| Crystal | Space group | Case | Method | Remark | Theoretical E_gap [eV] | expt. |
|---|---|---|---|---|---|---|
| PtHfSe3Te | P3m1 | - | LDA+SOC | - | 0.0 | - |
| ordered BeCd0.5Hg0.5Se2 | I-4 | - | r²SCAN0 | - | 3.2 | - |
| Bi2In3ScO4 | Amm2 | - | r²SCAN | - | 0.0 | - |
| Zn2BaO3 | Immm | on the lattice of SrZn2O3 | DSH | - | 4.4 | - |
| SnZnSc | Cmcm | - | HSEsol | - | 0.0 | - |
| Al2InSb3 | Pmn21 | - | PBEsol0 | - | 1.8 | - |
| β-Al2TiO5 | Cmcm | - | HSE06 | - | 4.8 | - |
| AlCaSiO4F | C2/c | - | LDA | - | 5.3 | - |
| GaTl3O4Cl4 | Fmm2 | - | r²SCAN+D3(BJ) | - | 1.3 | - |
| Ti2Si | Immm | - | HSE06 | - | 0.0 | - |
| BiSnIn2Au | P3m1 | - | PBEsol | - | 0.0 | - |
| gamma-CuTi | - | +1.5% shear strain between [100] and [001] | PBEsol | - | 0.0 | - |
| TiO2(B) | C2/m | +0.5% uniaxial strain along [010] | SCAN0 | - | 5.4 | TiO2 (TiO2 (B), C2/m): band gap = 3.0 eV (n-type) |
| ScSb2S4Br | C2/m | - | PBEsol | - | 1.2 | - |
| h-BN | - | at 6 GPa | r²SCAN+rVV10 | - | 4.7 | BN (hexagonal, P63/mmc) at ambient pressure: band gap = 6.4 eV (approximate) |
| Rb6OTe2 | Fm-3m | - | DD-RSH-CAM | - | 3.0 | - |
| Ir7W | Fm-3m | - | HSE06 | - | 0.0 | - |
| ordered MgHf0.5Ti0.5N2 | P2/m | +1.5% uniaxial strain along [001], other dimensions held | r²SCAN | - | 1.0 | - |
| Ga2BAs3 | I-4m2 | +3% biaxial strain in the (001) plane | MS-PBEl | - | 0.7 | - |
| ZnAgGe | F-43m | - | HSE06 | - | 0.0 | - |
| K4Br2IClF4 | Amm2 | - | HSE06 | - | 3.2 | - |
| CrTi2Mg | P4/mmm | on the lattice of MgTi2Mo | HISS | - | 0.0 | - |
| SnCa2Se2S | Imm2 | +1.5% biaxial strain in the (001) plane | TPSSh | - | 1.8 | - |
| NiLaCa2Sr | P4/mmm | - | HSE06 | - | 0.0 | - |
| Cu5Pd3 | Cmmm | +0.8% uniaxial strain along [001] | HSEsol | doubtful: it relaxed to a cell whose proportions differ from the given one's by over 8% | 0.0 | - |
| In4AlP3Sb2 | Imm2 | at 2 GPa | vdW-DF-cx | - | 0.2 | - |
| MoVNb2 | C2 | - | HSE06 | - | 0.0 | - |
| ordered RbTa0.5Nb0.5O3 | R3m | - | LDA | - | 2.1 | - |
| TaGe | I41/amd | - | HSE06 | - | 0.0 | - |
| BiLiS | P21/m | - | rSCAN | - | 0.0 | - |
| GeSi6C | P3m1 | +1.5% biaxial strain in the (0001) plane, other dimensions held | HSE06 | - | 0.0 | - |
| Cd3Be2STe4 | Imm2 | - | r²SCAN | - | 1.4 | - |